Calculated properties

LDA predicts that a (10-10)-oriented film of Cu1 Pt1 Sn2 (roughly 11 Å in thickness, outermost Sn sites occupied by Si) has a ⟨d_NN⟩ of 2.525 Å, an out-of-plane distance between the outermost atoms of 7.951 Å and a nearest-neighbour separation between a substitutional atom and the host film of 2.384 Å.
GGA-PBEsol gives a rhombohedral ordered Cd0.8Hg0.2Te(11-20) slab (R3m) (9.2 Å thick film) a ⟨d_NN⟩ of 2.768 Å, a separation of the film's two opposite outermost atomic planes of 7.463 Å and a minimum interatomic distance of 2.759 Å.
PBE+D3(BJ) gives a 2D sheet of tetragonal ordered Zn0.25Cd0.75Se (I-42m) (layer count 5) a ⟨d_NN⟩ of 2.621 Å, an out-of-plane distance between the outermost atoms of 21.86 Å and an avg. interlayer spacing of 4.720 Å.
GGA-PBEsol gives a (010)-oriented film of ordered CaSn0.5Ge0.5 (ca. 9 Å thick, in the ordered crystal's own setting, outermost Ca sites occupied by Ba) a ⟨d_NN⟩ of 2.887 Å, an out-of-plane distance between the outermost atoms of 8.141 Å and a nearest-neighbour separation between a substitutional atom and the host film of 3.086 Å.
GGA-PBE gives the (001) surface of ZrAs2 (Pnma) (18.2 Å film) a ⟨d_NN⟩ of 2.696 Å, a separation of the film's two opposite outermost atomic planes of 16.94 Å and a minimum interatomic distance of 2.592 Å.
GGA-PBE predicts that a (11-20)-oriented film of C1 W1 (roughly 9 Å in thickness, outermost C sites occupied by P) has a ⟨d_NN⟩ of 2.112 Å, an out-of-plane distance between the outermost atoms of 8.670 Å and a nearest-neighbour separation between a substitutional atom and the host film of 2.466 Å.
r²SCAN predicts that the (0001) surface of α-quartz BeF2 (P3121) (8.7 Å film) has a ⟨d_NN⟩ of 1.499 Å, a separation of the film's two opposite outermost atomic planes of 7.782 Å and a minimum interatomic distance of 1.401 Å.
GGA-PBE gives an orthorhombic Mg3 N1 P1(1 0 0) slab (Pnma) (8.9 Å thick film) a ⟨d_NN⟩ of 2.169 Å, a separation of the film's two opposite outermost atomic planes of 7.742 Å and a minimum interatomic distance of 2.013 Å.